First-principles data

PET-MAD-S 1.6 (machine-learned potential) gives AlB<sub>5</sub>V<sub>4</sub> (space group No. 38) a cell volume per atom of 9.5 A^3/atom.
HISS gives a (10-10)-oriented surface of NiAs-type BaO (space group No. 194) (6.5 Å thick film) an electron affinity (EA) of 0.61 eV. Experimentally, BaO (Fm-3m) has an electron affinity of 1 eV.
r2SCAN predicts that a thin (10-10)-oriented layer of ordered TaW<sub>4.5</sub>Mo<sub>0.5</sub> (~8 Å slab cut parallel to {211} of the cubic parent structure, with Nb occupying the outermost W sites) has a work function Φ of 3.65 eV.
HSE06 gives Ga-site Al in GaTi<sub>6</sub>Zn (space group No. 200) (1/4 substitution) a density of states within about 0.4 eV of the Fermi energy of 0.739 states/eV per atom.
HISS gives B1 NpSb a net magnetization of 1.86 μ_B/atom.
r2SCAN+rVV10 gives SSeTa<sub>6</sub>Te<sub>14</sub>W<sub>2</sub> (space group No. 6) (remark: doubtful: the cells may differ in a second way, such as a distortion that only some of them made, so their differences needn't come from the stated change) a lattice parameter a of 6.271 angstrom and a lattice constant b of 3.605 angstrom.
PBEsol gives Se substituting for S (next to 3 W) in a sheet of TaW2SnS8 (1 in 32) (remark: doubtful) a work function Φ of 5.82 eV.
r2SCAN+D4 gives Sb substituting for Te (site 2 of 4) in Cd5Hg3Se2Te6 (space group Pmm2) (1 in 12) (remark: doubtful) a M<sub>tot</sub> per cell of 0.333 Bohr magnetons and a maximum atom-resolved spin moment of 0.069 Bohr magnetons.